Simulation summary

Within r2SCAN on r2SCAN+rVV10 geometries, a free-standing (111) film of 2 cation layers cut from polar orthorhombic (Pca21) ZrO2 (polar axis c, with 4 × (O replaced by 2 F) on each face per 46 Å² cell, faces named by its polarization as cut) (remark: not checked against measurements; the film left that phase as it relaxed, and what it became depends on the search; the phase may yet survive in DFT) is found to have a vacuum level step across the film (positive-polarization side minus negative-polarization side) of -0.12 eV.